DFT results

| formula | system | method | remark | result |
|---|---|---|---|---|
| amorphous InGaO_x (In/Ga = 1/5) | H on metal at an O vacancy holding two H (charge 0) | r²SCAN | such values missed their lab check, which had only other elements; a learned potential made the glass | mean magnitude of the ²H quadrupolar coupling constant C_Q over 4 sites 0.081 MHz; minimum magnitude of the ²H quadrupolar coupling constant C_Q over 4 sites 0.064 MHz; largest ²H NMR quadrupolar coupling magnitude C_Q in a set of 4 sites 0.092 MHz; site-to-site variation in the absolute ²H quadrupole coupling constant C_Q (1σ, 4 sites) 0.013 MHz |
| amorphous In-Ga-Zn oxide (In:Ga:Zn = 2:1:2) | hydroxyl's H at interstitial H (charge -1; with two electrons trapped on metals) | HSE06 on r2SCAN geometries | such values missed their lab check, which had only other elements; a learned potential made the glass; most sites may ionize in a larger cell; some sites aren't minima in HSE06; most sites include a lasting rearrangement of the glass; most sites are probably less stable than at charge +1 | unsigned quadrupolar coupling C_Q of the ²H nucleus, average of the 3 sites where its oxygen atom has bonds to 1 In and 2 Zn 0.241 MHz |
| a-InGaZnO (In:Ga:Zn = 1:1:2) | H on metal at interstitial H (charge -1) | HSE06 on r2SCAN geometries | such values missed their lab check, which had only other elements; a learned potential made the glass; some sites include a lasting rearrangement of the glass; most sites probably have a lower form | size of the quadrupole coupling C_Q of ²H (mean over the 4 sites where it's bonded to 2 Zn) 0.048 MHz |
| underdense amorphous InGaZnO$_4$ of density 5.24 g/cm³ | hydroxyl's H at interstitial H (charge +1) | HSE06 on r2SCAN geometries | such values missed their lab check, which had only other elements; a learned potential made the glass; some sites aren't minima in HSE06; some sites include a lasting rearrangement of the glass | mean magnitude of the ²H quadrupolar coupling constant C_Q over 31 sites 0.265 MHz; minimum magnitude of the ²H quadrupolar coupling constant C_Q over 31 sites 0.183 MHz; largest ²H NMR quadrupolar coupling magnitude C_Q in a set of 31 sites 0.305 MHz; site-to-site variation in the absolute ²H quadrupole coupling constant C_Q (1σ, 31 sites) 0.033 MHz; unsigned quadrupolar coupling C_Q of the ²H nucleus, average of the 5 sites where its oxygen atom has bonds to 1 Ga and 1 Zn 0.245 MHz; size of the quadrupole coupling C_Q of ²H (mean over the 4 sites where its O is bonded to 2 In) 0.253 MHz |